## BaCrO3 in P4/mbm
r2SCAN results
remark: not an altermagnet
spin polarisation of a current along its best direction: 0.00 %
largest altermagnetic splitting: 0.00 eV
mean altermagnetic splitting: 0.000 eV

## Fe3O4 in Imma
spin-polarised G₀W₀@HSE06 results
margin from the conduction edge up to the lowest empty d level by G0W0 from HSE06: 0.00 eV

## Al2Sn2O5 in P2/c
r2SCAN results
calculated least direct gap: 2.84 eV

## W2CoB2 in P4/mbm
r2SCAN results
density: 14.52 g/cm³
energy above competing phases: 102 meV/atom
cohesive energy: 6.93 eV/atom
states at Fermi level: 0.52 per eV per atom

## ZnMo2O7 in P1
r2SCAN results
shear modulus: 31 GPa
Young's modulus: 79 GPa

## VWFe6 in P-6m2
r2SCAN results
density: 9.52 g/cm³
energy above competing phases: 275 meV/atom
cohesive energy: 4.88 eV/atom
states at Fermi level: 0.59 per eV per atom

## YGaMoO6 in P21/c
r2SCAN results
density: 5.67 g/cm³
energy above competing phases: 31 meV/atom
cohesive energy: 5.93 eV/atom

## Sr2LaSi in P4_2/n
r2SCAN results
largest atomic moment: 0.22 μB
magnetisation: 0.00 T
size of the spin polarisation at Fermi level: 0.00 %
lead of parallel spins over the best other order: -59 meV per magnetic atom

## Zr6SnSi2 in Pnma
r2SCAN results
remark: the magnetic order is undecided
largest atomic moment: 0.37 μB
magnetisation: 0.10 T
size of the spin polarisation at Fermi level: 4 %
lead of parallel spins over the best other order: 1 meV per magnetic atom

## CrHfNSe2 in P321
r²SCAN+rVV10 results
volume: 17 Å³/atom

## NaTaWN4 in P2_1/m
r2SCAN results
calculated band gap: 1.6 eV

## NaBiCu2F8 in I422
r²SCAN+U results
bulk modulus: 69 GPa